We ran rev-vdW-DF2 on HfPtSi (F-43m) (+1% uniaxial strain along [001]) and found that its energy relative to the unstrained cell is 0.756 meV/atom and its uniaxial stress, positive in tension is 1.307 GPa. We ran PBEsol on IrNiRuTi (#99) and found that its density is 12.48 g/cm³, its mean distance to the nearest neighbour is 2.548 Å, its lattice constant a is 3.103 Å, its lattice constant c is 5.523 Å and its mean distance from the Ir site to its 14 nearest neighbours is 2.772 Å. When Ag2CuIn3Sn2 (#6) (strained +2.25% in shear between [010] and [100]) is calculated with PBE, the calculated band gap is 0.00 eV. When cubic double perovskite Br6Cs2InSb (biaxially strained by -1% in the (111) plane) is calculated with PET-OMat-S (machine-learned potential), the volume is 41.6 Å³/atom. When Mo3Se8W (#187) is calculated with rev-vdW-DF2, the lattice constant a is 3.303 Å, the lattice constant c is 26.08 Å, the density is 7.438 g/cm³ and the mean distance to the nearest neighbour is 2.541 Å. We ran PBEsol on FeO2S2Ta (#10) (using the FeTaO2Se2 cell parameters) and found that its mean distance to the nearest neighbour is 2.115 Å and its mean distance from the S site to its 3 nearest neighbours is 2.449 Å. We ran PBE on SnSi4Ge5 (R3m) (+1% biaxial strain in the (11-20) plane) and found that its strain normal to the (11-20) plane is -0.507 %. We ran PBE on HfZrGe2O8 (I-4) (+3% biaxial strain in the (100) plane) and found that its lattice constant c is 10.96 Å, its density is 6.800 g/cm³, its mean distance to the nearest neighbour is 1.861 Å, its shortest distance from O to its first shell of neighbours is 1.803 Å, its longest distance from O to its first shell of neighbours is 1.811 Å and its strain normal to the (100) plane is -2.207 %.